crystal, symmetry, functional, other spins edge below the valence band top [eV], other spins edge above the conduction band bottom [eV]
Cl6 Cr1 K1 Sr1, "P-31c, No. 163", r2SCAN+U+rVV10, 0.19, 1.31
K3 La2 Pu1 S6, "C2/m, No. 12", r2SCAN+rVV10, 1.51, 0.55
Cs2 Li2 S4 U1, "C2/m, No. 12", r2SCAN+rVV10, 1.52, 0.83
AmCl3·6H2O, "P2/c, No. 13", r2SCAN+rVV10, 1.86, 2.60
O8 Pu1 Rb4 Y3, "R-3m, No. 166", r2SCAN+U, 2.72, 0.22
Ce1 Na3 Se6 U2, "C2/m, No. 12", r2SCAN+rVV10, 2.19, 0.44
Am1 Cs3 F8, "I4/mmm, No. 139", r²SCAN, 0.71, 1.40
K3SrPu2O9, Cm, r2SCAN+U, 0.83, 0.09
C16H28MnN10O10, "P-1, No. 2", r2SCAN+rVV10, 1.59, 0.00
Ca1 Ni2 O4, "I41/amd, No. 141", r2SCAN+U, 0.70, 1.55
K2Ni(SO4)2·6H2O, P21/c, r2SCAN+U, 0.28, 0.59
O22 V9, "P1, No. 1", r2SCAN+U, 1.36, 0.03
ReF6, Pnma, r2SCAN+rVV10, 3.75, 0.37
Ba1 F8 Ni2, "C2, No. 5", r2SCAN+U, 0.60, 1.45
Co2 O24 P6 V3 W1, "P1, No. 1", r2SCAN+U, 0.06, 0.21
C16H20MnN8O6, "P-1, No. 2", r2SCAN+rVV10, 1.56, 0.02
B2 Cs1 F8, "C2/m, No. 12", r²SCAN, 0.02, 8.15
Ca5 Cl16 Mn3, "Cm, No. 8", r2SCAN+U+rVV10, 0.09, 0.17
Ca1 Mn4 O8, "C2/m, No. 12", r2SCAN+U, 1.53, 0.62
Ag1 Cs2 F8, "C2/m, No. 12", r²SCAN, 0.53, 0.08
F8 Li2 Np1 Y1, "I-4, No. 82", r2SCAN+U, 4.73, 0.71
C10H10Cu3N4O12, "P21/c, No. 14", r2SCAN+rVV10, 0.18, 0.36
Al1 F6 Np1, "Fm-3m, No. 225", r2SCAN+U, 4.63, 0.30
Ag1 Mg2 O6 W1, "P1, No. 1", r²SCAN, 0.05, 2.53
Al1 Cr2 Na3 S6, "C2/m, No. 12", r²SCAN, 0.08, 0.23
NaMgCrF6, P-31c, r2SCAN+U, 2.26, 0.80
C14H14F2N2NiO10S2, "P-1, No. 2", r2SCAN+rVV10, 0.06, 0.00
Ba4 Gd1 O8 Sb1, "Cmmm, No. 65", r²SCAN, 0.30, 0.00
K3 S6 U1 Y2, "C2/m, No. 12", r2SCAN+rVV10, 2.61, 0.17
CoRe2O8, P-3m1, r2SCAN+U+rVV10, 0.71, 0.35
Br6 K2 Ti1 Tl1, "P-1, No. 2", r2SCAN+U+rVV10, 0.68, 0.66
Cs1 P1 S5 V1, "P-1, No. 2", r2SCAN+rVV10, 0.88, 0.76